NdThP<sub>3</sub>Se (001) [P2<sub>1</sub>/m]; DFT-r2SCAN (remark: 4f levels left out); ionisation energy 5.44 eV
orthorhombic TlPbPO4 [Pnma, orthorhombic]; vdW-DF3-opt2; net magnetic moment μ 0.00 μB per atom